Calculated properties

PbB2GeO6 (R-3, no. 148), under biaxial strain of +3% in the (0001) plane by HSE06@PBE => calculated Eg (direct) 5.378 eV
La2CoSnO6 (P4/mmm, no. 123), under 3 GPa by PBEsol => cell volume per atom 12.1 A^3/atom